At the r2SCAN + T-matrix level, Si-site Y (Y_Si) in 3C-SiC (space group F-43m) (charge -1) (remark: not checked against measurements; the defect's scattering is probably a little low; a charged defect's resonance can depend on the cell's size) shows a lowest resonant phonon-scattering frequency (sharp or broad, from the scattering phase shifts) of 4.2 THz.